DFT results

## Tl substituting for Au at the Σ7 (321)[-111] symmetric tilt grain boundary in fcc Au, one Tl atom per 0.32 nm² of boundary, pulled along its normal at 0 K with the lateral lattice held, 44-site bicrystal 5.1 Å across at its narrowest with boundaries 12 Å apart
RPBE results
remark: not checked against measurements; the boundary with Tl gave way in part first, so it may depend much on the loading steps
ideal tensile strength change vs. pristine GB: -42.7 %